At the HSE06 level, a neutral W vacancy in V$_{3}$W [Fm$\bar{3}$m] (32-atom cell, W-rich) (remark: doubtful: it includes the strain energy of another functional's geometry) shows a formation energy of 3.26 eV.
At the PBEsol level, a neutral Al vacancy (site 5 of 5) in In3Al5P6Sb2 [Cm] (48-atom cell, from the pure elements) shows a formation energy of 4.22 eV.